* freestanding (10-10)-oriented film of wurtzite ZnO (P63mc, 6 cation layers thick), (2×1) surface cell of 34 Å², 5 H2O adsorbed per side: r2SCAN+rVV10 (remark: the same calculation in HSE06 missed its lab check; some molecules are loosely bound and turn easily; sensitive to the arrangement of H; the k-mesh can miss a band edge) ionization energy from the bulk VBM averaged over both surfaces 6.33 eV
* wurtzite AlN with B on 4.17% of the cation sites, (0001) film at -1% biaxial strain, one quasi-random Al46B2N48 cell: r2SCAN meta-GGA (remark: the same calculation in r2SCAN+rVV10 missed its lab check) electromechanical coupling coefficient k_t² 4.2 %
* SiC (space group P6_3mc, No. 186), Hf_Si at a triple Shockley stacking fault (3SSF) of type (5,3) on (0001), 4H, Zhdanov sequence towards the Si face, q = 0: HSE06 on r2SCAN geometries (VASP) (remark: not checked against measurements) segregation energy at the site closest to the fault plane (relative to the bulk cubic site, negative if bound) 0.194 eV, ΔE_seg (most stable site near the fault vs. bulk cubic site, < 0 if bound) 0.013 eV
* gaseous SiMeF3, name: trifluoro(methyl)silane: binary-encounter-Bethe (BEB) theory on Hartree-Fock orbitals with an ωB97M-V threshold (remark: not checked against measurements) electron-impact total ionization cross section (TICS) at 200 eV 6.60 Å², electron-impact total ionization cross section (TICS) at 500 eV 4.25 Å², electron-impact total ionization cross section (TICS) at 1000 eV 2.68 Å²
* clean tungsten (110) surface, reaction HfCl4 → HfCl3* + Cl* at a full inhibitor layer of ethanol (bound by EtOH → C2H5O* + ½ H2; 6.7 per nm²), less one molecule per cell,, surface cell area 1.48 nm², p = 10 Pa: transition-state theory on optB88-vdW//r2SCAN+rVV10 (remark: not checked against measurements; from a constrained structure, not a true saddle; the inhibitors move aside, over an unknown barrier; the reference layer relaxed to a lower form; the top may be a constrained point on the way into the layer; with estimated vibrations) log10(net TOF / s⁻¹) at 150 °C, without competing reactions -4.2, log10(net TOF / s⁻¹) at 250 °C, without competing reactions -3.8, log10(net TOF / s⁻¹) at 350 °C, without competing reactions -5.2
* amorphous InGaZnO4 of low density (4.75 g/cm³), O atom (neighbours Zn at 1.85 Å (which has 3 O), Ga at 1.86 Å (4 O), In at 2.19 Å (5 O)), defect-free, quenched sample 1, 1 eV broadening, energy scale calibrated to ZnO's measured peak: r2SCAN with half a core hole (remark: not checked against measurements; a learned potential made the glass) maximum cross-section σ_max of the 1st of 5 O K-edge absorption peaks 1.20 Mb, oxygen K-edge photoabsorption cross section at peak 2 of 5 0.90 Mb, oxygen K-edge X-ray absorption cross section at peak 3 of 5 0.75 Mb, O K-edge NEXAFS peak height (absolute cross section, 4th of 5 peaks) 0.72 Mb, O K-edge NEXAFS peak height (absolute cross section, 5th of 5 peaks) 0.52 Mb
* Kr + Kr system (two neutral atoms in free space), lowest electronic state found, relative to the separated-atom limit: scalar-relativistic Hartree-Fock (remark: the same calculation in r2SCAN missed its lab check on noble gases' repulsion below 80 eV) pair interaction energy at an interatomic distance of 3.5 Å 0.093 eV, pair interaction energy at an interatomic distance of 3.75 Å 0.041 eV
* reaction H2O* + I* → HI* + OH* on the Ru(0001) surface: RPBE//rev-vdW-DF2 (remark: not checked against measurements) ΔE_rxn (species adsorbed separately) 1.96 eV
* B4C (space group Cm, No. 8), As interstitial defect: r2SCAN with HSE06 band edges (remark: a lower state may be missing; a charge may not be stable; the host's gap may be too narrow; the guest may have taken a host atom's site) trap level Et − Ev (+/2+) 0.39 eV, trap depth Ec − Et (+/2+) 3.41 eV
* non-crystalline In–Ga–Zn oxide with [In]:[Ga]:[Zn] = 10:1:1, In atom (bonded to 6 O at 2.11 to 2.32 Å), defect-free quenched configuration #1: r2SCAN meta-GGA (remark: such values missed their lab check, which had only other elements; a learned potential made the glass) QCC C_Q for In-115 178 MHz, asymmetry parameter η of the electric field gradient tensor 0.80
* zincblende GaAs (space group F-43m, No. 216), Ga-site Au, charge -2, defect conc. 1E20 cm-3, w/o free-carrier scattering: PBEsol (partly with r2SCAN force constants) + T-matrix and Boltzmann transport (remark: the same calculation in r2SCAN missed its lab check on dopants that give free carriers; the defect's scattering is probably a little low; from a small supercell, whose images affect the defect strongly) phonon thermal conductivity degradation (T = 300 K) 47 %, extra thermal resistivity at T = 300 K 25 m K/kW
* reaction Ni(tmeda)Cl2* + SiCl3* → Ni(tmeda)Cl* + SiCl4* on Si-terminated NiSi2(111), tmeda: tetramethylethylenediamine: optB88-vdW//rev-vdW-DF2 (remark: the same calculation in rev-vdW-DF2 missed its lab check; close to its periodic image, so may depend on the cell's size; the path may rise further; only an estimate, as no saddle converged) transition-state energy relative to the separately adsorbed reactants 0.53 eV
* (211) surface of antipolar orthorhombic (Pbca) ZrO2, long axis a, bare, lowest termination found: r2SCAN+rVV10 (remark: not checked against measurements) surface energy 1.48 J/m²
* initially bare amorphous HfO2 slab with 0.8 O/nm² removed and 2 Br added in place of each, 1.20 nm² surface cell: r2SCAN+rVV10 (remark: one patch of a glass that a learned potential made) ΔE_vac vs. the unmodified surface (referenced to the potential deep in the slab) 0.52 eV
* non-crystalline In–Ga–Zn oxide with [In]:[Ga]:[Zn] = 4:1:1, In atom (bonded to 5 O; 3.68 Å from the defect) at an O vacancy (charge 0; the missing O was bonded to 3 In and 1 Zn; nearest metals Zn at 1.9 Å, In at 2.0 Å, In at 2.1 Å, In at 2.3 Å and In at 3.7 Å): HSE06 on r2SCAN geometries (remark: such values missed their lab check, which had only other elements; a learned potential made the glass; it may ionize in a larger cell) QCC C_Q for In-115 -218 MHz
* wurtzite-type Al0.75Sc0.25N with gallium substituted on 25% of the cation sites, stress-free, Al24Sc12Ga12N48 SQS supercell, one configuration: r2SCAN+rVV10 static dielectric constant perpendicular to c at fixed strain 9.50, c-axis static dielectric constant, strain-clamped 12.00
* NiAl (space group Pm-3m, No. 221), vacancy-assisted Zn migration, substituting for Al, as a complex with a vacant Al site: r2SCAN meta-GGA (remark: not checked against measurements) binding energy of the solute–vacancy pair (positive values mean binding) 0.08 eV
* charge-compensated V-doped polar orthorhombic ZrO2 (Pca2_1) with V on 12.5% and vacancies on 3.12% of the cation sites, stress-free, Zr27V4O64 SQS supercell, one configuration: DFT (PBEsol) (remark: not checked against measurements; uncertain, as one strain is very soft) Hill-averaged bulk modulus 164 GPa, shear modulus (Voigt–Reuss–Hill average) 72 GPa
* gaseous CuEt⁻, doublet, anion of: ethylcopper: ωB97X-D3(BJ) net Hirshfeld charge on the Cu atom -0.47 e, Hirshfeld (stockholder) charge of the coordinated ethyl group -0.53 e, Hirshfeld ρs(Cu) 0.86, Hirshfeld ρ_spin(C₂H₅) 0.13
* zincblende GaP (space group F-43m, No. 216), P-site Cl, charge +2, atom: Ga with 3 P at 2.31 Å and 1 Cl at 2.68 Å, 2.7 Å from the defect: PBEsol ΔSCF on r2SCAN geometries (remark: such values missed their lab check, which had only other elements) Ga 2p core-level binding energy shift from the defect-free crystal 1.07 eV
* gaseous SiMe2(OSiMe3), name: dimethyl(trimethylsiloxo)silicon: ωB97X-D3(BJ) Si–C distance (center to ligand) 1.880 Å, Si–O distance (center to ligand) 1.645 Å, C-Si-C angle (at the central atom) 110 degrees, smallest C-Si-O angle (at the central atom) 108 degrees, largest C-Si-O angle (at the central atom) 110 degrees
* gas-phase reaction SiF3(NiPr2) → SiF3 + NiPr2: CCSD(T)//PBE0-D3(BJ) (remark: not checked against measurements) DH_298 (bond dissociation enthalpy) 441.2 kJ mol⁻¹
* F–Pb pair (neutral atoms, isolated), lowest state identified, spin-unrestricted SCF: scalar-relativistic Hartree-Fock (remark: unlike r2SCAN's) net number of unpaired electrons at 0.35 Å 3, net number of unpaired electrons at 0.7 Å 3, net number of unpaired electrons at 1.1 Å 3
* dissociative electron attachment to gas-phase AsClBr yielding AsCl⁻ + Br: PBE0-D3(BJ)//ωB97X-D3(BJ) (remark: not checked against measurements) reaction threshold energy from thermochemistry at 0 K 1.45 eV